formula	symmetry	case	method	remark	result
Ta₂AgSb₃	#115	-	PBEsol	-	N(E) within ~0.4 eV of EF 0.484 states/eV per atom
ordered Si₀.₅Ge₀.₃₇₅Sn₀.₁₂₅	#156	neutral silicon vacancy (V_Si) (next to 4 Ge), 32-atom cell, chemical potentials of the pure elements	MACE-MPA-0 (machine-learned potential)	-	formation enthalpy 1.90 eV
Sr₃As₄	#43	(010) surface plane, 13.3 Å thick	PBE+D3(BJ)	-	theoretical bandgap energy 0.66 eV
Cs₂Ge₂ICl₂Br₃	#1	-	PET-OMat-S+D3(BJ) (machine-learned potential)	-	V/N 35.8 A^3/atom
BaZrTe6	Amm2	sheet, 1 layer	PBE+D3(BJ)	-	mean NN distance 3.096 Å; height difference Δz between the highest and lowest atoms 9.624 Å; lattice parameter a 4.308 Å; b 4.353 Å
ordered Si₀.₃₇₅Ge₀.₆₂₅	#215	-	PBE	-	theoretical width of the largest electronic gap close to EF 0.264 eV; theoretical occupied-unoccupied gap 0.264 eV
ordered Zr₀.₅Ti₀.₅Si₂	#38	(010) surface plane, 5.4 Å thick	PBEsol	-	mean NN distance 2.509 Å; distance between the top and bottom atomic planes of the slab 3.881 Å; smallest interatomic separation 2.385 Å
NbTaAgLiO₆	#146	-	SevenNet-l3i5 (machine-learned potential)	-	ΔEf -2.21 eV atom⁻¹
HfTi2N3	I4/mmm	(110) surface, 4.4 Å film	PBEsol	doubtful: it includes the strain energy of another functional's geometry	surface energy γ 1.75 J/m²
Sn₄As₃	#166	(101̄1) surface plane, 10.7 Å thick	PBE	-	surface energy γ 0.44 J/m²
MgSiN₂ (magnesium silicon nitride)	-	(110) slab, approximately 10 Å thick, indexed in the ordered unit cell, with Be on the outermost Mg sites	PBEsol	-	electron affinity 3.57 eV
BiSnSbTe₄	#160	2D slab, number of layers: 1	LDA	-	electron affinity 4.57 eV
TiSe	-	(100) film, about 10 Å thick	HSE06	-	theoretical bandgap energy 0.00 eV
ordered Ge₀.₅Si₀.₅O₂	#65	(010) surface plane, 12.3 Å thick	PBE	-	electron affinity 5.37 eV
Bi3SbSe2Te4	Cm	neutral Se vacancy (site 1 of 2), 30-atom cell, from the pure elements	PBE+D3(BJ)	-	formation enthalpy 1.67 eV
Zn₃F₂Br₄	#139	-	LDA	-	ΔEf -1.43 eV atom⁻¹